Calculated properties

HISS gives the (10-10) surface of In3PAs2 (P-3m1) (film thickness 13.7 Å) a vacuum work function of 4.73 eV.

GGA-PBEsol predicts that a slab cut parallel to the (010) plane of Ta2NbAsP2 (approximately 15 Å in thickness, {10-10}-oriented with respect to the parent hexagonal axes) has a vacuum work function of 4.20 eV.